First-principles data

gaseous Ti(NMe2)3(OSiH3)⁺, doublet, cation of: tris(dimethylamido)(siloxo)titanium by ωB97X-D3(BJ) → center-to-ligand d_min(Ti–N) 1.844 Å, longest Ti–N distance from the central atom to a ligand 2.091 Å, d(Ti–O) 1.781 Å, minimum N-Ti-N angle 100 °, largest N–Ti–N bond angle 116 °, smallest N–Ti–O bond angle 105 °